Task: estimate the r2SCAN+SOC result for the (010) surface of La4AuBr5 [C2/m] (8.1 Å film).
Answer: DOS within ~0.2 eV of E<sub>F</sub> 0.629 states/eV per atom

Q: What does vdW-DF-cx give for the RuIr<sub>5</sub>Ga<sub>4</sub>(110) surface [No. 123] (t<sub>film</sub> = 8.0 Å)?
A: The DOS within ~0.2 eV of E<sub>F</sub> is 0.640 states/eV per atom.

Task: estimate the HSE06 result for the MgRu<sub>2</sub>Sn<sub>2</sub>(100) surface [No. 127] (t<sub>film</sub> = 11.2 Å).
Answer: DOS within ~0.2 eV of E<sub>F</sub> 0.402 states/eV per atom

Task: estimate the r²SCAN result for Ti3Ir2Zn3 [P-62m].
Answer: DOS within ~0.2 eV of E<sub>F</sub> 0.565 states/eV per atom

Task: estimate the PBEsol result for a thin (110)-oriented layer of HfAu<sub>2</sub>Zn (thickness ≈ 9 Å).
Answer: DOS within ~0.2 eV of E<sub>F</sub> 0.581 states/eV per atom

Q: What does PBEsol give for La2AgCu [P4/mmm]?
A: The DOS within ~0.2 eV of E<sub>F</sub> is 0.996 states/eV per atom, the average band velocity magnitude at E<sub>F</sub> is 3.747 10⁵ m/s, the Hill shear modulus is 16.90 GPa, the Young's modulus E in the Hill approximation is 46.16 GPa, the C11 is 76.51 GPa and the C12 is 53.69 GPa.

Task: estimate the r²SCAN result for a thin (001)-oriented layer of Au<sub>2</sub>SnBi (film thickness ca. 8 Å, Miller–Bravais indices {10-10} in the hexagonal parent, Sb substitution at the outermost Bi positions).
Answer: DOS within ~0.2 eV of E<sub>F</sub> 0.367 states/eV per atom

Task: estimate the PBEsol result for fluorite-type AuGa<sub>2</sub>.
Answer: DOS within ~0.2 eV of E<sub>F</sub> 0.309 states/eV per atom and average band velocity magnitude at E<sub>F</sub> 11.25 10⁵ m/s

Task: estimate the r²SCAN result for the CoNi<sub>2</sub>B(110) surface [No. 63] (t<sub>film</sub> = 5.2 Å).
Answer: DOS within ~0.2 eV of E<sub>F</sub> 0.750 states/eV per atom, spin polarization near the Fermi level -33.79 % and largest local magnetic moment (spin contribution) 1.914 μ_B

Task: estimate the MS-B86bl result for the Sc<sub>2</sub>PdCu(110) surface [No. 123] (t<sub>film</sub> = 9.2 Å) (remark: doubtful).
Answer: DOS within ~0.2 eV of E<sub>F</sub> 0.740 states/eV per atom

Q: What does r2SCAN+rVV10 give for the CoPtCuAl<sub>5</sub>(110) surface [No. 99] (t<sub>film</sub> = 8.0 Å)?
A: The DOS within ~0.2 eV of E<sub>F</sub> is 0.342 states/eV per atom, the spin polarization near the Fermi level is 4.21 % and the largest local magnetic moment (spin contribution) is 1.162 μ_B.

Q: What does r²SCAN give for the TiMoAl<sub>2</sub>(010) surface [No. 44] (t<sub>film</sub> = 10.5 Å)?
A: The DOS within ~0.2 eV of E<sub>F</sub> is 0.648 states/eV per atom.

Q: What does MGGAC give for a thin (110)-oriented layer of Ba<sub>2</sub>MgAu (with a thickness of about 8 Å, orientation given in the ordered crystal's own axes)?
A: The DOS within ~0.2 eV of E<sub>F</sub> is 1.040 states/eV per atom.

Q: What does PBEsol give for the (100) surface of LaZnAl [Pnma] (11.5 Å film)?
A: The DOS within ~0.2 eV of E<sub>F</sub> is 0.737 states/eV per atom.

Q: What does HSE12s give for the BaMgZn<sub>2</sub>Ga<sub>2</sub>(11-20) surface [No. 164] (t<sub>film</sub> = 8.8 Å)?
A: The DOS within ~0.2 eV of E<sub>F</sub> is 0.474 states/eV per atom.

Task: estimate the r²SCAN result for the rock salt InAs(001) surface (t<sub>film</sub> = 11.3 Å) (remark: doubtful).
Answer: DOS within ~0.2 eV of E<sub>F</sub> 0.495 states/eV per atom